Calculated properties

## Cu2MgSe2 (R-3m)
r2SCAN results
G-modulus: 31.3 GPa
E: 82.5 GPa
Poisson ratio (ν): 0.32
ρ: 5.71 g cm⁻³
bulk modulus (K): 74.8 GPa
A_U: 1.1

## Mn3TaHf2 (P6_3/mmc)
r2SCAN results
absolute value of the spin moment μ_S at the Mn site (SOC included): 2.86 μB

## Ni2ZnIn2 (P-3m1)
r2SCAN results
mean Bader charge on nickel atoms: -0.41 e
mean Bader charge on zinc atoms: 0.20 e
mean Bader charge on indium atoms: 0.31 e

## FeLu2B6 (Pbam)
r2SCAN results
DOS at the Fermi level: 0.14 per eV per atom

## AlZnCa3 (Cmcm)
r2SCAN results
colour parameter L*: 80
a*: 6
CIELAB b*: 7
CIELAB chroma C*: 9

## MnCa3O4 (C2/m)
r²SCAN+U results
mean local plus induced spin moment per Mn atom: 5 μB

## PdMgO3 (R3c)
r2SCAN results
hydrostatic pressure coefficient of the energy gap: 12.5 meV/GPa
theoretical dE_g/d ln V: -2.33 eV
theoretical volume deformation potential of the minimum direct band gap: -2.33 eV
bulk modulus (K): 187 GPa

## LiPd6Si4 (P-6m2)
r2SCAN results
colour parameter L*: 74
a*: 3
CIELAB b*: -3
CIELAB chroma C*: 4